Computed values

Formula & Case & Method & Remark & Isotropic ¹⁷O hyperfine coupling [MHz] & Principal ¹⁷O hyperfine value (smallest in size) [MHz] & Principal ¹⁷O hyperfine value (middle in size) [MHz] & Principal ¹⁷O hyperfine value (largest in size) [MHz] \\
\hline
amorphous GaZnO_x (Ga/Zn = 1/5) & O atom (neighbours Ga at 1.85 Å (which has 3 O), Ga at 1.93 Å (5 O), Zn at 2.10 Å (4 O), Zn at 2.20 Å (4 O); 2.34 Å from the defect) at an O vacancy with one H 2.4 Å away (charge 0; as H on metal; the missing O was bonded to 1 Ga and 3 Zn; the metals nearest to the vacant site are Ga at 1.7 Å, Zn at 2.1 Å, Zn at 2.1 Å, Zn at 2.5 Å and Ga at 3.2 Å) & LAK on r²SCAN geometries & not checked against measurements; a learned potential made the glass; this form is never the stable one in HSE06 & -61.3 & -48.5 & -48.6 & -86.8 \\